Simulation summary

- InGeTe₃ (space group P3̄1m): AMSET without the carriers' screening of phonons (r²SCAN's bands fitted to HSE06's, with spin-orbit coupling) p-type carrier mobility at 600 K computed with AMSET 60 cm² V⁻¹ s⁻¹, peak thermoelectric power factor (PF) for holes calculated with AMSET at 600 K 16.1 μW/(cm K²), Seebeck coefficient calculated with AMSET at 600 K and a hole concentration of 10¹⁹ cm⁻³ 302 μV K⁻¹, peak p-type ZT at 600 K with an assumed lattice thermal conductivity 0.50, second-best-axis μ_p at 600 K computed with AMSET 82 cm² V⁻¹ s⁻¹, 1/τ_POP (holes, pure crystal, 600 K) 75.1 per ps
- SrCuScTe₃ (space group Cmcm): AMSET without the carriers' screening of phonons (r²SCAN's bands fitted to HSE06's, with spin-orbit coupling) p-type carrier mobility at 600 K computed with AMSET 30 cm² V⁻¹ s⁻¹, peak thermoelectric power factor (PF) for holes calculated with AMSET at 600 K 8.0 μW/(cm K²), Seebeck coefficient calculated with AMSET at 600 K and a hole concentration of 10¹⁹ cm⁻³ 271 μV K⁻¹, peak p-type ZT at 600 K with an assumed lattice thermal conductivity 0.25, second-best-axis μ_p at 600 K computed with AMSET 33 cm² V⁻¹ s⁻¹, 1/τ_POP (holes, pure crystal, 600 K) 149.8 per ps
- CuBSeS (space group Cc), temperature: 600, bands: hse06, carriers: holes, doping: 19: AMSET without the carriers' screening of phonons (r²SCAN's bands fitted to HSE06's, with spin-orbit coupling) p-type carrier mobility at 600 K computed with AMSET 124 cm² V⁻¹ s⁻¹, second-best-axis μ_p at 600 K computed with AMSET 77 cm² V⁻¹ s⁻¹, fraction of hole scattering due to polar phonons in the pure crystal at 600 K 94 %, 1/τ_POP (holes, pure crystal, 600 K) 26.0 per ps, hole mobility at p = 10¹⁹ cm⁻³ and 600 K (AMSET) 57 cm² V⁻¹ s⁻¹, σ (p = 10¹⁹ cm⁻³, 600 K, AMSET) 92 S/cm
- Ba₃In₂P₄ (space group C2/c): AMSET without the carriers' screening of phonons (r²SCAN's bands fitted to HSE06's, with spin-orbit coupling) p-type carrier mobility at 600 K computed with AMSET 12 cm² V⁻¹ s⁻¹, peak thermoelectric power factor (PF) for holes calculated with AMSET at 600 K 3.5 μW/(cm K²), Seebeck coefficient calculated with AMSET at 600 K and a hole concentration of 10¹⁹ cm⁻³ 328 μV K⁻¹, peak p-type ZT at 600 K with an assumed lattice thermal conductivity 0.18, second-best-axis μ_p at 600 K computed with AMSET 7 cm² V⁻¹ s⁻¹, 1/τ_POP (holes, pure crystal, 600 K) 217.3 per ps
- Ga₄GeSb₂Te (space group I4̄), temperature: 600, bands: hse06, carriers: holes, doping: 19: AMSET without the carriers' screening of phonons (r²SCAN's bands fitted to HSE06's, with spin-orbit coupling) p-type carrier mobility at 600 K computed with AMSET 214 cm² V⁻¹ s⁻¹, second-best-axis μ_p at 600 K computed with AMSET 217 cm² V⁻¹ s⁻¹, fraction of hole scattering due to polar phonons in the pure crystal at 600 K 82 %, 1/τ_POP (holes, pure crystal, 600 K) 18.1 per ps, hole mobility at p = 10¹⁹ cm⁻³ and 600 K (AMSET) 138 cm² V⁻¹ s⁻¹, σ (p = 10¹⁹ cm⁻³, 600 K, AMSET) 221 S/cm
- AgMg₂GaS₄ (space group I4̄2m): AMSET without the carriers' screening of phonons (r²SCAN's bands fitted to HSE06's, with spin-orbit coupling) p-type carrier mobility at 600 K computed with AMSET 1 cm² V⁻¹ s⁻¹, peak thermoelectric power factor (PF) for holes calculated with AMSET at 600 K 5.2 μW/(cm K²), Seebeck coefficient calculated with AMSET at 600 K and a hole concentration of 10¹⁹ cm⁻³ 608 μV K⁻¹, peak p-type ZT at 600 K with an assumed lattice thermal conductivity 0.28, second-best-axis μ_p at 600 K computed with AMSET 1 cm² V⁻¹ s⁻¹, 1/τ_POP (holes, pure crystal, 600 K) 448.8 per ps
- Nb2Se9 (space group P-1): AMSET without the carriers' screening of phonons (r²SCAN's bands fitted to HSE06's, with spin-orbit coupling) p-type carrier mobility at 600 K computed with AMSET 1 cm² V⁻¹ s⁻¹, peak thermoelectric power factor (PF) for holes calculated with AMSET at 600 K 1.5 μW/(cm K²), Seebeck coefficient calculated with AMSET at 600 K and a hole concentration of 10¹⁹ cm⁻³ 527 μV K⁻¹, peak p-type ZT at 600 K with an assumed lattice thermal conductivity 0.09, second-best-axis μ_p at 600 K computed with AMSET 1 cm² V⁻¹ s⁻¹, 1/τ_POP (holes, pure crystal, 600 K) 454.6 per ps
- Zn2PN3 (space group Cmc21): AMSET without the carriers' screening of phonons (r²SCAN's bands fitted to HSE06's, with spin-orbit coupling) p-type carrier mobility at 600 K computed with AMSET 10 cm² V⁻¹ s⁻¹, peak thermoelectric power factor (PF) for holes calculated with AMSET at 600 K 12.4 μW/(cm K²), Seebeck coefficient calculated with AMSET at 600 K and a hole concentration of 10¹⁹ cm⁻³ 452 μV K⁻¹, peak p-type ZT at 600 K with an assumed lattice thermal conductivity 0.49, second-best-axis μ_p at 600 K computed with AMSET 11 cm² V⁻¹ s⁻¹, 1/τ_POP (holes, pure crystal, 600 K) 165.2 per ps
- Li₂SnSe₃ (space group Cc): AMSET without the carriers' screening of phonons (r²SCAN's bands fitted to HSE06's, with spin-orbit coupling) p-type carrier mobility at 600 K computed with AMSET 4 cm² V⁻¹ s⁻¹, peak thermoelectric power factor (PF) for holes calculated with AMSET at 600 K 2.9 μW/(cm K²), Seebeck coefficient calculated with AMSET at 600 K and a hole concentration of 10¹⁹ cm⁻³ 404 μV K⁻¹, peak p-type ZT at 600 K with an assumed lattice thermal conductivity 0.15, second-best-axis μ_p at 600 K computed with AMSET 2 cm² V⁻¹ s⁻¹, 1/τ_POP (holes, pure crystal, 600 K) 302.1 per ps
- Sc₃InS₆ (space group R3): AMSET without the carriers' screening of phonons (r²SCAN's bands fitted to HSE06's, with spin-orbit coupling) p-type carrier mobility at 600 K computed with AMSET 7 cm² V⁻¹ s⁻¹, peak thermoelectric power factor (PF) for holes calculated with AMSET at 600 K 6.6 μW/(cm K²), Seebeck coefficient calculated with AMSET at 600 K and a hole concentration of 10¹⁹ cm⁻³ 405 μV K⁻¹, peak p-type ZT at 600 K with an assumed lattice thermal conductivity 0.28, second-best-axis μ_p at 600 K computed with AMSET 6 cm² V⁻¹ s⁻¹, 1/τ_POP (holes, pure crystal, 600 K) 220.8 per ps
- sodium metasilicate (space group Cmc2₁): AMSET without the carriers' screening of phonons (r²SCAN's bands fitted to HSE06's, with spin-orbit coupling) p-type carrier mobility at 600 K computed with AMSET 0.0 cm² V⁻¹ s⁻¹, peak thermoelectric power factor (PF) for holes calculated with AMSET at 600 K 1.3 μW/(cm K²), Seebeck coefficient calculated with AMSET at 600 K and a hole concentration of 10¹⁹ cm⁻³ 608 μV K⁻¹, peak p-type ZT at 600 K with an assumed lattice thermal conductivity 0.08, second-best-axis μ_p at 600 K computed with AMSET 0.0 cm² V⁻¹ s⁻¹, 1/τ_POP (holes, pure crystal, 600 K) 1153.8 per ps
- CdZnSeS (space group R3m): AMSET without the carriers' screening of phonons (r²SCAN's bands fitted to HSE06's, with spin-orbit coupling) p-type carrier mobility at 600 K computed with AMSET 11 cm² V⁻¹ s⁻¹, peak thermoelectric power factor (PF) for holes calculated with AMSET at 600 K 11.1 μW/(cm K²), Seebeck coefficient calculated with AMSET at 600 K and a hole concentration of 10¹⁹ cm⁻³ 410 μV K⁻¹, peak p-type ZT at 600 K with an assumed lattice thermal conductivity 0.39, second-best-axis μ_p at 600 K computed with AMSET 13 cm² V⁻¹ s⁻¹, 1/τ_POP (holes, pure crystal, 600 K) 182.0 per ps
- LaPN2 (space group C2/c): AMSET without the carriers' screening of phonons (r²SCAN's bands fitted to HSE06's, with spin-orbit coupling) p-type carrier mobility at 600 K computed with AMSET 2 cm² V⁻¹ s⁻¹, peak thermoelectric power factor (PF) for holes calculated with AMSET at 600 K 6.6 μW/(cm K²), Seebeck coefficient calculated with AMSET at 600 K and a hole concentration of 10¹⁹ cm⁻³ 518 μV K⁻¹, peak p-type ZT at 600 K with an assumed lattice thermal conductivity 0.31, second-best-axis μ_p at 600 K computed with AMSET 3 cm² V⁻¹ s⁻¹, 1/τ_POP (holes, pure crystal, 600 K) 429.9 per ps
- chalcopyrite lithium gallium telluride (space group I4̄2d): AMSET without the carriers' screening of phonons (r²SCAN's bands fitted to HSE06's, with spin-orbit coupling) p-type carrier mobility at 600 K computed with AMSET 22 cm² V⁻¹ s⁻¹, peak thermoelectric power factor (PF) for holes calculated with AMSET at 600 K 11.0 μW/(cm K²), Seebeck coefficient calculated with AMSET at 600 K and a hole concentration of 10¹⁹ cm⁻³ 357 μV K⁻¹, peak p-type ZT at 600 K with an assumed lattice thermal conductivity 0.41, second-best-axis μ_p at 600 K computed with AMSET 20 cm² V⁻¹ s⁻¹, 1/τ_POP (holes, pure crystal, 600 K) 119.2 per ps
- Bi₂SnSe₄ (space group R3̄m): AMSET without the carriers' screening of phonons (r²SCAN's bands fitted to HSE06's, with spin-orbit coupling) p-type carrier mobility at 600 K computed with AMSET 47 cm² V⁻¹ s⁻¹, peak thermoelectric power factor (PF) for holes calculated with AMSET at 600 K 28.6 μW/(cm K²), Seebeck coefficient calculated with AMSET at 600 K and a hole concentration of 10¹⁹ cm⁻³ 210 μV K⁻¹, peak p-type ZT at 600 K with an assumed lattice thermal conductivity 0.92, second-best-axis μ_p at 600 K computed with AMSET 46 cm² V⁻¹ s⁻¹, 1/τ_POP (holes, pure crystal, 600 K) 119.3 per ps
- Ca₄Ag₂O₇ (space group P2₁/c), temperature: 600, carriers: holes, doping: 19: AMSET, without screening, in r²SCAN+U with spin-orbit coupling p-type carrier mobility at 600 K computed with AMSET 4 cm² V⁻¹ s⁻¹, Seebeck coefficient calculated with AMSET at 600 K and a hole concentration of 10¹⁹ cm⁻³ 421 μV K⁻¹, peak thermoelectric power factor (PF) for holes calculated with AMSET at 600 K 2.9 μW/(cm K²)
- Cu₂CdSiSe₂S₂ (space group C2): AMSET without the carriers' screening of phonons (r²SCAN's bands fitted to HSE06's, with spin-orbit coupling) p-type carrier mobility at 600 K computed with AMSET 13 cm² V⁻¹ s⁻¹, peak thermoelectric power factor (PF) for holes calculated with AMSET at 600 K 21.7 μW/(cm K²), Seebeck coefficient calculated with AMSET at 600 K and a hole concentration of 10¹⁹ cm⁻³ 475 μV K⁻¹, peak p-type ZT at 600 K with an assumed lattice thermal conductivity 0.67, second-best-axis μ_p at 600 K computed with AMSET 13 cm² V⁻¹ s⁻¹, 1/τ_POP (holes, pure crystal, 600 K) 136.5 per ps
- CuAl₅S₈ (space group F4̄3m): AMSET without the carriers' screening of phonons (r²SCAN's bands fitted to HSE06's, with spin-orbit coupling) p-type carrier mobility at 600 K computed with AMSET 4 cm² V⁻¹ s⁻¹, peak thermoelectric power factor (PF) for holes calculated with AMSET at 600 K 13.8 μW/(cm K²), Seebeck coefficient calculated with AMSET at 600 K and a hole concentration of 10¹⁹ cm⁻³ 565 μV K⁻¹, peak p-type ZT at 600 K with an assumed lattice thermal conductivity 0.64, second-best-axis μ_p at 600 K computed with AMSET 4 cm² V⁻¹ s⁻¹, 1/τ_POP (holes, pure crystal, 600 K) 234.5 per ps
- hexagonal antiperovskite Ba₃BiN: AMSET without the carriers' screening of phonons (r²SCAN's bands fitted to HSE06's, with spin-orbit coupling) p-type carrier mobility at 600 K computed with AMSET 28 cm² V⁻¹ s⁻¹, peak thermoelectric power factor (PF) for holes calculated with AMSET at 600 K 4.5 μW/(cm K²), Seebeck coefficient calculated with AMSET at 600 K and a hole concentration of 10¹⁹ cm⁻³ 272 μV K⁻¹, peak p-type ZT at 600 K with an assumed lattice thermal conductivity 0.22, second-best-axis μ_p at 600 K computed with AMSET 32 cm² V⁻¹ s⁻¹, 1/τ_POP (holes, pure crystal, 600 K) 184.1 per ps
- SbSe₂ (space group Cmc2₁): AMSET without the carriers' screening of phonons (r²SCAN's bands fitted to HSE06's, with spin-orbit coupling) p-type carrier mobility at 600 K computed with AMSET 19 cm² V⁻¹ s⁻¹, peak thermoelectric power factor (PF) for holes calculated with AMSET at 600 K 11.7 μW/(cm K²), Seebeck coefficient calculated with AMSET at 600 K and a hole concentration of 10¹⁹ cm⁻³ 395 μV K⁻¹, peak p-type ZT at 600 K with an assumed lattice thermal conductivity 0.54, second-best-axis μ_p at 600 K computed with AMSET 20 cm² V⁻¹ s⁻¹, 1/τ_POP (holes, pure crystal, 600 K) 161.2 per ps
- Li₂SnS₃ (space group C2/c): AMSET without the carriers' screening of phonons (r²SCAN's bands fitted to HSE06's, with spin-orbit coupling) p-type carrier mobility at 600 K computed with AMSET 3 cm² V⁻¹ s⁻¹, peak thermoelectric power factor (PF) for holes calculated with AMSET at 600 K 9.2 μW/(cm K²), Seebeck coefficient calculated with AMSET at 600 K and a hole concentration of 10¹⁹ cm⁻³ 536 μV K⁻¹, peak p-type ZT at 600 K with an assumed lattice thermal conductivity 0.45, second-best-axis μ_p at 600 K computed with AMSET 4 cm² V⁻¹ s⁻¹, 1/τ_POP (holes, pure crystal, 600 K) 427.2 per ps
- Ba₃TaAs₃O (space group Pnma): AMSET without the carriers' screening of phonons (r²SCAN's bands fitted to HSE06's, with spin-orbit coupling) p-type carrier mobility at 600 K computed with AMSET 5 cm² V⁻¹ s⁻¹, peak thermoelectric power factor (PF) for holes calculated with AMSET at 600 K 2.2 μW/(cm K²), Seebeck coefficient calculated with AMSET at 600 K and a hole concentration of 10¹⁹ cm⁻³ 373 μV K⁻¹, peak p-type ZT at 600 K with an assumed lattice thermal conductivity 0.12, second-best-axis μ_p at 600 K computed with AMSET 5 cm² V⁻¹ s⁻¹, 1/τ_POP (holes, pure crystal, 600 K) 360.6 per ps
- Mg4TeSe2S (space group Pmn21), temperature: 600, bands: hse06, carriers: holes, doping: 19: AMSET without the carriers' screening of phonons (r²SCAN's bands fitted to HSE06's, with spin-orbit coupling) p-type carrier mobility at 600 K computed with AMSET 1 cm² V⁻¹ s⁻¹, second-best-axis μ_p at 600 K computed with AMSET 1 cm² V⁻¹ s⁻¹, fraction of hole scattering due to polar phonons in the pure crystal at 600 K 88 %, 1/τ_POP (holes, pure crystal, 600 K) 426.6 per ps, hole mobility at p = 10¹⁹ cm⁻³ and 600 K (AMSET) 1 cm² V⁻¹ s⁻¹, σ (p = 10¹⁹ cm⁻³, 600 K, AMSET) 1 S/cm
- Ca₃SnSe₄ (space group R3̄m), temperature: 600, bands: hse06, carriers: holes, doping: 19: AMSET without the carriers' screening of phonons (r²SCAN's bands fitted to HSE06's, with spin-orbit coupling) p-type carrier mobility at 600 K computed with AMSET 3 cm² V⁻¹ s⁻¹, second-best-axis μ_p at 600 K computed with AMSET 2 cm² V⁻¹ s⁻¹, fraction of hole scattering due to polar phonons in the pure crystal at 600 K 99 %, 1/τ_POP (holes, pure crystal, 600 K) 543.2 per ps, hole mobility at p = 10¹⁹ cm⁻³ and 600 K (AMSET) 3 cm² V⁻¹ s⁻¹, σ (p = 10¹⁹ cm⁻³, 600 K, AMSET) 5 S/cm